Computed values

With DFT-LDA, we obtain for Hf4SnGeSi2O16 [P-4m2] (remark: doubtful: it includes the strain energy of another functional's geometry) an excess enthalpy over a mechanical mixture of I4̄m2 Hf₂SnSiO₈ and I4̄m2 Hf₂GeSiO₈ of 2.416 meV atom⁻¹.